Calculated properties

r²SCAN gives AuTaO4 in P-1 a density of 9.33 g/cm³, an energy above competing phases of 101 meV/atom and a cohesive energy of 5.55 eV/atom.
r²SCAN+U predicts that GaVO3 in R-3 has a density of 5.64 g/cm³ and an energy above competing phases of 32 meV/atom.
Measurements on GaSbO4 (tetragonal, P42/mnm) find a density of 6.54 g/cm³ (powder, experimental density). r²SCAN predicts that GaSbO₄ in I4₁/a has a density of 6.81 g/cm³, an energy above competing phases of 187 meV/atom and a cohesive energy of 4.40 eV/atom.
r²SCAN predicts that lanthanum silver indium oxide (LaAg₂InO₄) in P-1 (no spin) has a density of 7.10 g/cm³, a cohesive energy of 4.68 eV/atom and a states at Fermi level of 0.062 per eV per atom.
r²SCAN+rVV10 predicts that strontium calcium titanium oxide (SrCaTiO₄) in P4/nmm has a density of 4.41 g/cm³, an energy above competing phases of 48 meV/atom and a cohesive energy of 6.33 eV/atom.
r²SCAN gives PtSiO₄ in P-1 a density of 5.98 g/cm³, an energy above competing phases of 46 meV/atom and a cohesive energy of 5.40 eV/atom.
r²SCAN predicts that yttrium niobium carbide (YNb₃C₃) in P-3m1 has a density of 6.96 g/cm³, an energy above competing phases of 83 meV/atom, a cohesive energy of 7.16 eV/atom and a states at Fermi level of 0.49 per eV per atom.
r²SCAN+rVV10 predicts that cobalt iridium sulfide (CoIr₂S₅) in P-1 has a density of 8.01 g/cm³, an energy above competing phases of 73 meV/atom, a cohesive energy of 4.91 eV/atom and a states at Fermi level of 0.25 per eV per atom.